First-principles data

PBE0-D3(BJ) on r2SCAN+rVV10 geometries predicts that one NO molecule in hydrogenated amorphous Si network (H12Si108) in which 10% of the atoms are H (in the limiting constriction of one cell, whose centre lies 1.35 Å from the nearest atom of the undistorted network, shortest contact 2.09 Å for O···H) (remark: not checked against measurements; a learned potential made the glass; the search can miss sites where the gas takes an electron or reacts; for the intact gas, which may also react with the glass; the gas reacts beyond the saddle) has a barrier to permeation (highest point of the easiest path through the glass, relative to the free gas) of 1.28 eV and a barrier to diffusion (highest point of the easiest path through the glass, relative to the lowest site) of 1.30 eV.
r2SCAN + a Boltzmann size-effect model gives cubic Mg (Im-3m) (single-crystalline, specularity parameter p = 0, average over crystal orientations) (remark: the phonons aren't converged; the lattice has imaginary phonons at 295 K in one or more functionals) a thin-film resistivity at 295 K (5 nm thick) of 14.5 μΩ cm, a thin-film resistivity at 295 K (10 nm thick) of 10.5 μΩ cm, a thin-film resistivity at 295 K (20 nm thick) of 8.30 μΩ cm and a thin-film resistivity at 295 K (50 nm thick) of 6.92 μΩ cm.
DFT-PBEsol gives interstitial Fe in ZnInGaO4 (R3m) (ordered model, charge +3, 5 unpaired electrons) a distance from Fe to O (the 6th nearest O) of 2.37 Å, a stretching force constant between Fe and O (the 6th nearest O) of -1.3 eV/Å², a distance from Fe to Zn (the 2 nearest Zn) of 2.45 Å, a stretching force constant between Fe and Zn (the 2 nearest Zn) of 6.0 eV/Å², a distance from Fe to Zn (the 3rd nearest Zn) of 2.47 Å and a stretching force constant between Fe and Zn (the 3rd nearest Zn) of 5.6 eV/Å².
ωB97M-V//ωB97X-D3(BJ) predicts that the gas-phase dissociation SnMeBr → SnMe + Br (remark: not checked against measurements) has a bond dissociation energy at 0 K of 3.36 eV.
DFT-HSE06 gives C_{i} in Ge (most stable configuration of each charge state) (remark: the spin is unsure) a transition level above valence band (+1/0) of 0.29 eV, a pressure coefficient of the transition level's height above the valence band (+1/0) of -11 meV/GPa and a pressure coefficient of the transition level's depth below the conduction band (+1/0) of 62 meV/GPa.
optB88-vdW//rev-vdW-DF2 gives a Ti(C2H5)Br3 adsorbate on γ-phase TiAl(110) with Al termination (remark: the same calculation in rev-vdW-DF2 missed its lab check) a formation energy (against Ti(s), HBr(g), CH4(g) and H2(g)) of -4.88 eV.
r2SCAN+rVV10 on rescaled rev-vdW-DF2 geometries gives diffusion of subsurface O toward the Al/Sc-terminated Al3Sc(111) surface (9 O* per cell, areal density 10.3 nm⁻², weakest-binding O emerging from its minimum-energy site ≤ 2.15 Å deep to its minimum-energy surface site, other O* staying adsorbed) (remark: not checked against measurements; the layer reconstructs the surface, and other reconstructions may be lower) an overall barrier (without zero-point energy) of 2.06 eV.
PBEsol on HSE06 geometries predicts that an O vacancy (charge 0; 3.1 Å into the amorphous ZrO2 from the interface; nearest its centre are Zr at 2.4 Å, O at 2.5 Å and Zr at 2.5 Å) in a stack of amorphous ZrO2 on amorphous Al2O3 (remark: atoms' shifts narrowly missed their lab check; one small model of the interface; includes a wider rearrangement of the stack) has an initial-state O 1s binding-energy shift caused by the defect (one atom 3.0 Å from the defect's centre, the higher in value of 2 sorts there) of -0.05 eV, an initial-state O 1s binding-energy shift caused by the defect (one atom 3.2 Å from the defect's centre, the lower in value of 2 sorts there) of -0.33 eV, an initial-state O 1s binding-energy shift caused by the defect (one atom 3.2 Å from the defect's centre, the higher in value of 2 sorts there) of -0.19 eV, an initial-state O 1s binding-energy shift caused by the defect (one atom 3.3 Å from the defect's centre, the lower in value of 2 sorts there) of -0.04 eV, an initial-state O 1s binding-energy shift caused by the defect (one atom 3.3 Å from the defect's centre, the higher in value of 2 sorts there) of 0.07 eV and an initial-state O 1s binding-energy shift caused by the defect (one atom 3.5 Å from the defect's centre) of -0.07 eV.
HSE06 ΔSCF on r2SCAN+rVV10 geometries gives a C atom (bonded to 3 F and C; one of 2 alike) of intact adsorbed hexafluoroacetylacetone (enol) on bare m-ZrO2(-111) surface (surface concentration Γ = 0.75 nm⁻²) (remark: not checked against measurements; at best metastable, as a reacted form is lower) a core-level C 1s binding-energy shift (relative to C bonded to 3 F and C in gaseous Hhfac, 1.34, 1.34, 1.34 and 1.52 Å from its heavy neighbours) of -1.81 eV.
r2SCAN molecular dynamics predicts that the recoil ejection of O from the surface of initially bare TiN(100), then modified (N replaced by 2 O: 1.4 per nm²) (oxygen at the very top of the slab, attached through 1 O–Ti bond, recoiling perpendicularly outward, 0 K, 0.71 nm² cell) (remark: not checked against measurements) has a threshold recoil energy of 8.18 eV and a ratio of the threshold recoil energy to the frozen-atom removal energy of 1.09.
optB88-vdW//rev-vdW-DF2 gives the reaction Ni(CH2CHCH2)2(g) + Si2H6(g) → NiSi2(s) + CH3CHCH2(g) + CH2CCH2(g) + 3 H2(g) (remark: this method missed its lab check, putting depositions too far uphill) an electronic reaction energy of -1.07 eV, a reaction free energy with each gas at 1 bar (200 °C) of -2.97 eV, a reaction free energy with each gas at 1 bar (300 °C) of -3.33 eV and a reaction free energy with each gas at 1 bar (400 °C) of -3.70 eV.
DFT (LDA) predicts that the Ruddlesden-Popper form of Sr2HfO4 ((001) film at -2% biaxial strain, space group Pbca, the ideal Ruddlesden-Popper cell's axes a ≤ b, single domain at 0 K and fixed strain) (remark: not checked against measurements) has a mean static permittivity of 22.0, a static permittivity normal to the film of 13.8, a static permittivity along a of 26.1, a static permittivity along b of 26.1 and a static permittivity along c of 13.8.
transition-state theory on rev-vdW-DF2//r2SCAN+rVV10 predicts that the etch step (*O)2Si(CH3)2 + HCl(g) → (*O)SiCl(CH3)2 + *OH (HCl breaking the Si-O back bond) on amorphous SiO2 functionalized with Si-CH3 at 4.1 groups per nm² (Si site with initial bond lengths Si-O 1.64, 1.65 Å and Si-C 1.84, 1.85 Å, breaking the 1.65 Å bond, 1.45 nm² cell) (remark: r2SCAN+rVV10 missed its lab check on barriers; may include the release of crowding strain; one patch of a glass that a learned potential made; one site of one small amorphous model) has a log10 of the rate of crossing the barrier in s⁻¹ (from the gas at 1 Torr, per free site, 25 °C) of -15.8, a log10 of the rate of crossing the barrier in s⁻¹ (from the gas at 1 Torr, per free site, 250 °C) of -8.0, a log10 of the rate of crossing the barrier in s⁻¹ (from the gas at 1 Torr, per free site, 600 °C) of -3.7, a log10 of the rate constant of crossing the barrier in s⁻¹ (from the adsorbed state, 25 °C) of -11.3, a log10 of the rate constant of crossing the barrier in s⁻¹ (from the adsorbed state, 250 °C) of -1.5 and a log10 of the rate constant of crossing the barrier in s⁻¹ (from the adsorbed state, 600 °C) of 3.6.
scalar-relativistic r2SCAN predicts that an isolated pair of neutral Ba and La atoms (lowest electronic state found) has an energy of the next electron configuration found above the lowest (2.2 Å apart) of 0.28 eV, an energy of the next electron configuration found above the lowest (2.4 Å apart) of 0.19 eV, an energy of the next electron configuration found above the lowest (2.6 Å apart) of 0.04 eV and an energy of the next electron configuration found above the lowest (2.8 Å apart) of 0.03 eV.
DFT-r2SCAN gives a Ga atom (bonded to 4 O; 2.68 Å from the defect) at interstitial H (charge +1; as a hydroxyl; nearest metals Ga at 2.3 Å, Ga at 2.6 Å, Ga at 2.6 Å, Ga at 2.7 Å and Ga at 2.9 Å) in a-InGaO (In:Ga = 1:5) (remark: such values missed their lab check; a learned potential made the glass) a quadrupole coupling C_Q of ⁷¹Ga of 19.1 MHz and a field-gradient asymmetry η of 0.73.
ωB97M-V/SMD//B3LYP-D4 gives the aqueous cleavage of the Si-N bond of Si(OH)2-NH in the ring Si(OH)2NH(SiH2NH)3 (a cluster model of silicon nitride) by HF (3 further explicit waters, etchant at 1 mol/L, associative path) (remark: this method missed its lab check; ωB97M-V's Si-N barriers are far below those from measured etch rates) a gas-phase electronic part of the Gibbs energy barrier at 25 °C of 5.0 kJ/mol, a continuum solvation part of the Gibbs energy barrier at 25 °C of -20.2 kJ/mol, a zero-point part of the Gibbs energy barrier at 25 °C of 12.3 kJ/mol, a thermal enthalpy part of the Gibbs energy barrier at 25 °C of 1.5 kJ/mol and an entropic (-TΔS) part of the Gibbs energy barrier at 25 °C of 46.4 kJ/mol.